Computed values

[r2SCAN molecular dynamics] H-terminated Si(100)-(2×1) (one H per dimer atom), one impact of a neutral 25 eV Ar atom, normal incidence, impact parameter 0.35 Å to H (1.4 Å above the top) and 0.28 Å to Si (at the top), slab at 0 K, depths below the host's highest atom, negative above it (remark: one trajectory, not a mean): slab KE at t = 518.5 fs = 3.87 eV
[r2SCAN molecular dynamics] initially bare Cu(111), after adding 9.1 Cl per nm², one impact of a neutral 35 eV Ar atom, incident along the normal, on a line that passes 0.84 Å from Cl 1.6 Å above the top and 0.17 Å from Cu 0.4 Å below the top, slab at 0 K, depths below the host's highest atom, negative above it (remark: one trajectory, not a mean): slab KE at t = 38.1 fs = 9.76 eV, slab KE at t = 56.4 fs = 14.93 eV, slab KE at t = 94.1 fs = 13.59 eV, slab KE at t = 138 fs = 10.96 eV, slab KE at t = 166.2 fs = 11.35 eV, slab KE at t = 207.9 fs = 12.20 eV